DFT (r2SCAN) gives the (100) surface of Mg2MnSe3 (Imm2) (8.4 Å film) (remark: not the ground state) a net spin moment of 0.83 μB/atom.